DFT results

With B2GP-PLYP-D3(BJ)//ωB97X-D3(BJ), we obtain for the gas-phase dissociation MeCpH → C6H7 (SMILES [CH2]C1=CC=CC1) + H (parent molecule: 1-methylcyclopentadiene) (remark: not checked against measurements; spin-contaminated) a 0 K bond dissociation energy of 3.48 eV.

With rev-vdW-DF2//r²SCAN+rVV10, we obtain for the reaction 2 As (top layer) → As2(g) + a dimer vacancy (desorption of a group V dimer) at the two atoms of one dimer (bare As and bare As) on clean Ge(001)-(2×1) with its surface layer replaced by As (2.56 nm² cell) (remark: not checked against measurements; for the first to leave a perfect terrace; no saddle was found) a reaction barrier of 4.61 eV.

With HSE06 ΔSCF on r²SCAN+rVV10 geometries, we obtain for an F atom (in a molecule with no bond to the surface; bonded to S; F-S 1.57 Å) of intact adsorbed SF4 on amorphous Al2O3 with 7.2 OH per nm² (coverage 0.90 per nm²) (remark: not checked against measurements; one small patch, and a learned potential made the glass; the surface is metastable, as it has a lower form; partly dissociated, with a bond stretched by over 18%; at best metastable, as a reacted form is lower; less sure, as electrons probably drifted into a level that the hole pulls down) a F 1s XPS peak shift on the binding-energy scale (zero at F bonded to S in gas-phase SF4, with its heavy neighbor 1.66 Å away) of 1.40 eV.

With DFT (r2SCAN), we obtain for W2CoB2 in Immm, no. 71 (remark: not checked against measurements) a ballistic conductance per unit area across the (001) plane of 0.555 ×10¹⁵ S/m², a ballistic conductance per unit area across the (100) plane of 0.728 ×10¹⁵ S/m², a ballistic conductance per unit area across the (010) plane of 0.829 ×10¹⁵ S/m², a ballistic conductance per unit area across the (110) plane of 0.750 ×10¹⁵ S/m², a ballistic conductance per unit area across the (101) plane of 0.703 ×10¹⁵ S/m² and a ballistic conductance per unit area across the (011) plane of 0.761 ×10¹⁵ S/m².

With r²SCAN-D4/SMD//B3LYP-D4 with no outer waters, we obtain for the aqueous conversion of [Ti(NO2)(OH)3(H2O)] (distorted octahedral, singlet, ligand bound by 2 O) to [TiO(NO2)(OH)(H2O)3] (octahedral, singlet, ligand bound by 1 O) (balanced by liquid water; ligand, in any protonation state: nitrite) (remark: not checked against measurements) a Gibbs energy change under standard-state conditions at 25 °C of 28.1 kJ/mol.

With ωB97M-V//ωB97X-D3(BJ), we obtain for the electron-attachment-induced cleavage of vapor-phase CF3CN into neutral CF2CN and the atomic fluorine anion (parent molecule: trifluoroacetonitrile) (remark: not checked against measurements) a reaction threshold energy from thermochemistry at 0 K of 1.68 eV.

Calculations on the gas-phase dissociative ionization e⁻ + InBr3(SMe2) → InBr2(SMe2)⁺ + Br + 2 e⁻ with ωB97M-V//ωB97X-D3(BJ) (remark: not checked against measurements) yield a reaction threshold energy from thermochemistry at 0 K of 10.02 eV.

Calculations on the reaction BH3(g) → BH2* + H* (dissociative adsorption) at facing atoms of two dimer rows (bare Si and bare Si) on clean Si(001)-2×1 (2.36 nm² cell) with r²SCAN+rVV10 yield a ZPE correction to the activation barrier, relative to the adsorbed state of -0.07 eV, a ZPE(TS) − ZPE(separated reactants) of -0.01 eV and a ZPE shift of the initial-state adsorption energy (before reaction) of 0.06 eV.

With r²SCAN+rVV10//rev-vdW-DF2, we obtain for the reaction Ir(acac)(CO)2* → Ir(CO)2* + acac* on Al/Ir-terminated IrAl(110) (acac: acetylacetonate) (remark: the same calculation in rev-vdW-DF2 missed its lab check; DFT didn't follow the whole path) an Ea from the adsorbed reactant of 1.06 eV and a saddle-point energy with respect to the gaseous reactant of -2.09 eV.

With HSE06 ΔSCF on r²SCAN+rVV10 geometries, we obtain for a Sn atom (in C8H26N4Sn; bonded to 4 N, and to O of the surface) of reacted Sn(NMe2)4 (turned into C8H26N4Sn (with H2 from the slab, on O)) on α-quartz SiO2(0001) with a geminal silanol surface concentration of 9.7 × 10¹⁴ cm⁻² (coverage 0.70 per nm²) (remark: its lab check passed, but had no case like this; its calibration, in a metal, may not carry over; other products may be lower) a Sn 3d5/2 core-electron binding energy (CEBE) from the adsorbate-free substrate's vacuum level on a scale anchored to one measured line of 493.16 eV.

With RPBE on r²SCAN+rVV10 geometries, we obtain for Sn single atom on suspended monolayer h-BN with a single V_N defect (remark: not checked against measurements) a through-layer migration barrier for an atom landing on the upper face, relative to its landing site of 5.27 eV and an activation energy for passing through the sheet from below, starting from the landing site of 5.27 eV.

Calculations on the etch step (*Ge)3GeCl + H2O(g) + H2O(g) → (*Ge)3Ge(OH) + HCl(g) + H2O(g) (H2O replacing Cl, with a second H2O as the proton's relay) on Ge(111):Cl (1 Cl per top Ge) (1.25 nm² cell) with HSE06-D3(BJ)//r²SCAN+rVV10 (remark: not checked against measurements) yield a co-adsorption energy of the two reactant molecules (negative if bound) of -0.44 eV, a ΔE (separated reactants → separated products) of 0.62 eV, a ΔE_rxn from isolated reactants to adsorbed products (before desorption) of -0.05 eV and a ΔE for desorbing both volatile reaction products of 0.66 eV.

Calculations on interstitial O in amorphous In-Zn oxide (In:Zn = 1:5) (charge -1, with O bonded to Zn at 1.98 Å, Zn at 2.07 Å, In at 2.41 Å, In at 2.57 Å) with DFT (r2SCAN) (remark: a learned potential made the glass) yield a q_Bader of that O of -0.99 e.

Calculations on the reaction HF(g) → HF(surface, split or whole) on initially bare β-Si3N4(10-10), after adsorbing 3.0 HF per nm² (1.32 nm² cell) with r²SCAN+rVV10 (remark: not checked against measurements; a rebuilt layer, which a real surface needn't reach) yield an average reaction energy from zero to this coverage of -4.84 eV and a mean energy change of the reaction on going from 2.3 nm⁻² to this coverage of -4.56 eV.

With DLPNO-CCSD(T)/CBS//B3LYP-D4 plus ωB97M-V/SMD solvation, we obtain for the aqueous reaction H3PO4 + Si(OH)3(OGe(OH)3) → Si(OH)3(OP(O)(OH)2) + Ge(OH)4 (undissociated molecules at 1 mol/L in pure water, no explicit solvent) (remark: checked against only a few measurements) a Gibbs free energy of reaction at 25 °C of 1.5 kJ/mol.

With DFT (r2SCAN), we obtain for a pair made of a phosphorus substitutional on silicon and a carbon-on-silicon antisite in 4H-SiC (4H polytype, charge +1, C1 symmetry, local vibrational mode: the 6th highest of 7, mostly of atoms other than the defect's C and P, in a phonon gap) (remark: its lab check passed, but had no case like this) a change in harmonic wavenumber when the defect's carbon-12 atom is replaced by carbon-13 of -2.3 cm⁻¹ and a harmonic frequency shift on substituting ¹³C for ¹²C at a neighbouring site 1.68 Å from the defect C atom of -11.6 cm⁻¹.